DFT results

Crystal  Symmetry  System  Theory  Remark  Result
Ag2MnAlS4  C2  -  DFT (r2SCAN)  -  electronic density of states near the Fermi level (within about 0.4 eV) 0.332 states/eV per atom; spin polarization P close to the Fermi level 89.72 %; largest single-site spin moment (m_max) 4.085 μB
Au1 Sb5 Ti10  C2, No. 5  neutral Sb monovacancy (VSb) (next to 2 Au and 8 Ti), 32-atom cell, from the pure elements  PET-MAD-S 1.6 (machine-learned potential)  -  formation energy 3.2 eV
Cu5 O8  F-43m, No. 216  -  DFT (LDA)  -  magnetic moment per atom 0.0 Bohr magnetons per atom
Ag2 P1 Rb1 S2 Se2  C2, No. 5  -  DFT (LDA)  -  calculated largest energy gap near the Fermi level 0.644 eV; calculated energy gap between occupied and unoccupied states 0.644 eV
Pb4CdSTe4  R-3m  -  DFT (r2SCAN)  -  average electron effective mass 0.19 mₑ
Mg3Y3PtCuAl  P3  -  r2SCAN+SOC  -  electronic density of states near the Fermi level (within about 0.4 eV) 0.642 states/eV per atom
Y6CuSe3S2  C2/m  -  PET-OMat-S (machine-learned potential)  without LO-TO splitting  maximum zone-center phonon frequency (no LO-TO splitting) 260 cm-1
Li2MgIrO4  P2/m  neutral Mg vacancy, 32-atom cell  optB88-vdW  -  electronic density of states near the Fermi level (within about 0.4 eV) 0.416 states/eV per atom; spin polarization P close to the Fermi level -20.74 %; net spin magnetisation per cell 4.509 μB; largest single-site spin moment (m_max) 0.595 μB
Ba2Bi2S5  C2/m  (100) surface, 11.8 Å film  DFT (LDA)  -  calculated energy band gap 1.3 eV
In1 La1 O1 Se2  P4/nmm, No. 129  (100) face, 4.1 Å film  HLE17  -  ionization potential (IP) 6.7 eV
Ac1 Cl4 K1  P4/mmm, No. 123  Ba atom occupying a K lattice site (BaK), 1 in 4  BEEF-vdW  doubtful: it includes the strain energy of another functional's geometry  energy of substitution 0.5 eV
Ga6 Hf1 V6  Immm, No. 71  neutral vanadium monovacancy (v_V) (site 1 of 2), 26-atom cell, from the pure elements  DFT (PBEsol)  -  formation energy 2.2 eV
Al3 As2 Ga3 P4  P-4m2, No. 115  -  AM05  -  calculated largest energy gap near the Fermi level 1.362 eV; calculated energy gap between occupied and unoccupied states 1.362 eV
Ca3MnGa3Ge2  -  (10-10) film, about 12 Å thick (on the ordered crystal's own axes), with Sr for the outermost Ca  DFT (PBEsol)  -  electronic density of states near the Fermi level (within about 0.2 eV) 0.505 states/eV per atom; spin polarization P close to the Fermi level -22.26 %; largest single-site spin moment (m_max) 3.354 μB
Au1 Ca1 Ga1 In1  C2/m, No. 12  (100) face, 10.4 Å film  DFT (r2SCAN)  -  work function 3.2 eV
Zr2PtPdCu2In2  P-4m2  neutral Zr-on-Pt antisite, 32-atom cell, from the pure elements  PET-OMat-S (machine-learned potential)  -  formation energy 3.2 eV